With r2SCAN meta-GGA, we obtain for a (110)-oriented film of Sc-Ag compound ScAg (approximately 7 Å thick, with Zn on the outermost Sc sites) a density of electronic states g(E) within roughly 0.2 eV on either side of the Fermi level of 0.586 states/eV per atom. With PBE0@PBE, we obtain for α-TeO₂ in P4₁2₁2 a computed largest E_g near the Fermi energy of 4.945 eV and a computed HOMO-LUMO energy gap ΔE_HL of 4.945 eV. In experiments on it, the optical gap is 3.75 eV (α). Calculations on the Cs₂SnI₆ double perovskite(111) surface (slab thickness = 20.9 Å) with DFT (PBE) yield a mean nearest-neighbour distance of 3.189 Å, a z_max − z_min of the slab's atomic positions of 17.29 Å and a minimum distance between any two atoms of 2.898 Å. With r2SCAN meta-GGA, we obtain for the (11-20) surface of PbSnSeTe in R3m (4.4 Å film) a computed energy band gap of 1.36 eV. With r2SCAN meta-GGA, we obtain for the (101) surface of Th2Ag in I4/mcm (9.1 Å film) a computed energy band gap of 0.00 eV. Experiment gives bulk Th2Ag (I4/mcm) a band gap of 0 eV (a metal, no gap). With r2SCAN meta-GGA, we obtain for the 1T-RhTe₂(11-20) surface in P-3m1 (slab thickness = 9.8 Å) a density of electronic states g(E) within roughly 0.2 eV on either side of the Fermi level of 0.605 states/eV per atom. With MACE-MPA-0 (machine-learned potential), we obtain for vanadium incorporated on the Ti sublattice in hafnium titanium selenide Hf₂TiSe₆ in P-3m1 (1 in every 4 substituted) (remark: doubtful: it includes the strain energy of another functional's geometry) a substitutional energy of 1.43 eV. With DFT-LDA, we obtain for TaNbW₂Se₇Te in Cm a V/N of 20.6 Å³/atom. Calculations on Ta₆CN₂ in P312 with r2SCAN meta-GGA yield a bulk elastic modulus of 296 GPa. With DFT (PBE), we obtain for the Ba-Sn compound BaSn in Cmcm a formation enthalpy of -0.70 eV atom⁻¹. Calculations on Ga4AlN3P2 in R3m with r²SCAN+D3(BJ) yield a density of electronic states g(E) within roughly 0.4 eV on either side of the Fermi level of 0.042 states/eV per atom. Calculations on the (110) surface of Pd-Ni compound Pd₂Ni₃ in I4/mmm (slab thickness = 7.6 Å) with DFT (PBE) yield a WF of 4.96 eV. With r2SCAN meta-GGA, we obtain for the (100) surface of Ca-Mn-Sn compound CaMnSn in P4/nmm (slab thickness = 8.9 Å) (remark: not the ground state) a computed energy band gap of 0.00 eV. Calculations on As incorporated on the S sublattice (next to 3 Cd and 1 Hg) in cadmium mercury sulfide CdHgS₂ in R3m (1 in every 14 substituted) with DFT-LDA (remark: doubtful) yield a net spin magnetisation per cell of 0.224 μB and a largest local magnetic moment (spin contribution) of 0.080 μB. With DFT (PBE), we obtain for In incorporated on the Zn sublattice in ZnSiN₂ in R3m (at a (0001) biaxial strain of -1% (ordered structure's axes), site fraction 1/7) a unit-cell parameter a of 3.055 Å, a cell parameter along the c axis of 16.01 Å, an average nearest-neighbor distance at the 4-coordinate dopant site of 2.102 Å and a relative change in volume per atom of 1.550 %. Calculations on a neutral native Pb interstitial in rock-salt PbSe (32-atom host supercell) with r²SCAN+rVV10 (remark: doubtful) yield a net spin magnetisation per cell of 0.500 μB and a largest local magnetic moment (spin contribution) of 0.038 μB.